crystal, case, method, remark, IR intensity per cell with the field normal to the surface [km/mol]
amorphous SiO2 with 4.1 OH/nm², "band of the Si-O stretch of OH bonded to Si (the lower in wavenumber of 2 such; one mode per cell) at the reacting site after the step O-H* + O-MoOCl3* → (O)2MoOCl2* + HCl (earlier: MoOCl4 binds at O-H and loses Cl as HCl), 1.5 nm² cell", r2SCAN+rVV10, "not checked against measurements; one small patch, and a learned potential made the glass; the product may have lower forms", 0.1